{"compound": "Sr2NbN3 (strontium niobium nitride)", "space_group": "#15", "system": "(0 0 1)-oriented surface, d_slab = 18.7 Å", "method": "hybrid DFT (HSE06)", "calculated direct band gap [eV]": 2.827}
{"compound": "intermetallic MgPdGa", "system": "(10-10)-oriented slab, ~8 Å thick, indexed on the ordered crystal's axes, outermost Ga replaced by In", "method": "DFT (r2SCAN)", "electron work function [eV]": 4.21}
{"compound": "intermetallic Y2NiZn", "system": "(110)-oriented slab, thickness of about 10 Å, with substitution of the outermost Y by Lu", "method": "hybrid DFT (HSE06)", "electron work function [eV]": 3.37}
{"compound": "RuIr3", "space_group": "R-3m", "system": "(11-20) surface, 4.0 Å film", "method": "DFT-PBEsol", "calculated E_gap [eV]": 0.00}
{"compound": "Hg2Ag3CuSi2S8", "space_group": "#1", "method": "DFT-PBEsol", "cell volume per atom [Å3/atom]": 20.9}
{"compound": "Pb5SnS6", "space_group": "C2/m", "system": "(010) surface, 12.5 Å film", "method": "CHGNet 0.3.0 (machine-learned potential)", "γ_surf [J/m^2]": 0.17}
{"compound": "ordered RbKCdSn0.5Si0.5", "space_group": "#38", "method": "DFT (r2SCAN)", "bulk modulus [GPa]": 16}
{"compound": "Tl2NiBr4 (thallium nickel bromide)", "space_group": "#123", "method": "DFT-PBEsol", "remark": "doubtful: the gap is so narrow that the bands may be inverted", "CBM effective mass [m_0]": 0.80}
{"compound": "CdClI", "system": "sheet", "method": "DFT (LDA)", "EA [eV]": 3.42}
{"compound": "Rh2CoAl4", "space_group": "P4/mmm", "system": "neutral Co-on-Rh antisite (site 2 of 2), 28-atom cell, from the pure elements", "method": "MS2", "remark": "doubtful: it includes the strain energy of another functional's geometry", "ΔEf [eV]": 1.05}
{"compound": "hexagonal GaInO3", "space_group": "#194", "system": "arsenic on the oxygen site (4-fold site), on 1 of 18 sublattice sites", "method": "DFT-PBEsol", "net spin magnetisation per cell [μB]": 1, "maximum local spin moment [μB]": 0.294}
{"compound": "intermetallic Nb2CoIrPb2", "space_group": "#115", "method": "DFT (r2SCAN)", "cell volume per atom [Å3/atom]": 19.5}
{"compound": "Sc2NO", "space_group": "#15", "system": "(0 0 1)-oriented surface, d_slab = 11.1 Å", "method": "DFT-PBEsol", "remark": "doubtful: the cell isn't fully relaxed", "γ_surf [J/m^2]": 1.38}
{"compound": "LaTaO4 (lanthanum tantalum oxide)", "space_group": "#88", "system": "(1 0 1)-oriented surface, d_slab = 4.9 Å", "method": "SevenNet-l3i5+D3(BJ) (machine-learned potential)", "γ_surf [J/m^2]": 1.02}
{"compound": "intermetallic ZrPd5Zn4", "space_group": "#123", "system": "mercury on the zinc site (site 2 of 2), on 1 of 16 sublattice sites", "method": "r2SCAN-L", "remark": "doubtful: it includes the strain energy of another functional's geometry", "substitution energy E_sub [eV]": 1.28}
{"compound": "NbSi", "space_group": "P213", "system": "neutral H interstitial, 32-atom cell", "method": "DFT (r2SCAN)", "maximum host-atom displacement Δr_max [Å]": 0.112}
{"compound": "intermetallic EuIn4", "system": "(110)-oriented slab, thickness of about 9 Å, with substitution of the outermost In by Mg", "method": "r2SCAN+SOC", "remark": "doubtful", "near-Fermi-level density of states (DOS, window half-width ≈ 0.2 eV) [states/eV per atom]": 0.621}
{"compound": "Nb3B2", "space_group": "P4/mbm", "system": "S substituting for B, 1 in 12", "method": "DFT (r2SCAN)", "cell parameter a [Å]": 6.233, "cell length c [Å]": 3.317, "mean dopant–nearest-neighbour distance [Å]": 2.169, "ΔV_atom/V_atom [%]": 1.519}
{"compound": "intermetallic MgYPt2", "system": "(110)-oriented slab, thickness of about 7 Å, with substitution of the outermost Mg by Al", "method": "LDA (VWN)", "near-Fermi-level density of states (DOS, window half-width ≈ 0.2 eV) [states/eV per atom]": 0.347}
{"compound": "intermetallic Pd5CuIn2", "space_group": "#55", "system": "neutral indium vacancy, 32-atom supercell", "method": "DFT-PBEsol", "near-Fermi-level density of states (DOS, window half-width ≈ 0.4 eV) [states/eV per atom]": 0.589}
{"compound": "InGaSSe", "space_group": "R3m", "system": "Cd substituting for Ga (next to 1 In and 3 Se), 1 in 8", "method": "r2SCAN+D3(BJ)", "cell parameter a [Å]": 3.839, "cell length c [Å]": 47.85, "⟨dNN⟩ (dopant site, 4-fold coordination) [Å]": 2.633, "ΔV_atom/V_atom [%]": 0.473}
{"compound": "Tl3VSe4", "space_group": "I-43m", "system": "Cl substituting for Se, 1 in 16", "method": "DFT-PBEsol", "net spin magnetisation per cell [μB]": 0.999, "maximum local spin moment [μB]": 0.875}
{"compound": "Zn2MgSe2Te", "space_group": "#8", "system": "(0 1 0)-oriented surface, d_slab = 4.2 Å", "method": "DFT (LDA)", "E_vac − E_VBM [eV]": 6.05}
{"compound": "intermetallic TiTa4Mo5", "space_group": "#123", "system": "hafnium on the titanium site, on 1 of 4 sublattice sites", "method": "r2SCAN+SOC", "near-Fermi-level density of states (DOS, window half-width ≈ 0.4 eV) [states/eV per atom]": 0.929}
{"compound": "Tl4ZrTe4 (thallium zirconium telluride)", "space_group": "#12", "method": "r2SCAN+rVV10", "remark": "doubtful: it includes the strain energy of another functional's geometry", "ΔHf [eV atom⁻¹]": -0.57}
{"compound": "FeSeS", "space_group": "#14", "system": "neutral sulfur self-interstitial, 24-atom supercell", "method": "evGW0@r2SCAN", "calculated widest DOS gap near the Fermi level EF [eV]": 0.902, "calculated occupied-unoccupied gap [eV]": 0.902}
{"compound": "intermetallic Fe7Co", "space_group": "#47", "system": "neutral iron vacancy (site 4 of 5), Co-rich case, periodic cell with 32 atoms", "method": "PET-OMat-S (machine-learned potential)", "ΔEf [eV]": 2.22}
{"compound": "intermetallic TiRuRhAl", "space_group": "#216", "method": "optB88-vdW", "near-Fermi-level density of states (DOS, window half-width ≈ 0.2 eV) [states/eV per atom]": 0.065}
{"compound": "Sr2AsI", "space_group": "#166", "system": "(11-20)-oriented surface, d_slab = 18.2 Å", "method": "hybrid DFT (HSE06)", "EA [eV]": 2.12}
{"compound": "intermetallic BaZnGa2Al", "space_group": "#119", "system": "neutral barium vacancy, pure-element reservoirs, 25-atom supercell", "method": "DFT (r2SCAN)", "ΔEf [eV]": 3.46}
{"compound": "Na2PbI4 (sodium lead iodide)", "space_group": "#65", "system": "tin on the lead site, on 1 of 4 sublattice sites", "method": "hybrid DFT (HSE06)", "calculated widest DOS gap near the Fermi level EF [eV]": 3.163, "calculated occupied-unoccupied gap [eV]": 3.163}
{"compound": "BiCoO3 (bismuth cobalt oxide)", "space_group": "#62", "system": "(1 0 0)-oriented surface, d_slab = 10.9 Å", "method": "DFT-PBEsol", "EA [eV]": 4.71}